| crystal | symmetry | functional | absorption of a small sphere in water (400 to 700 nm) [μm²/μm³] | absorption of a small sphere in water (700 to 1350 nm) [μm²/μm³] |
|---|---|---|---|---|
| As₃NSn₂Zn₂ | C2, monoclinic | r²SCAN | 8.3 | 1.7 |
| SrInAl | Pnma | r²SCAN | 11 | 3.8 |
| AgLaPdSr | Amm2, orthorhombic | r²SCAN | 26 | 8.6 |
| NbTiZn₂ | P4/mmm, tetragonal | r²SCAN | 13 | 6.3 |